First-principles data

With r2SCAN+rVV10, we obtain for Zr2AuSb3 [P-4m2] a heat of formation of -0.63 eV atom⁻¹.
Calculations on BaSn2O3 [C2/c] with r2SCAN yield a heat of formation of -1.97 eV atom⁻¹.
Calculations on MgZr(BO3)2 [R-3] with r2SCAN+rVV10 yield a shear modulus of elasticity of 84 GPa and an E-modulus of 213 GPa.
With r2SCAN, we obtain for the (110) surface of Re2Al [I4/mmm] an electron work function of 4.74 eV.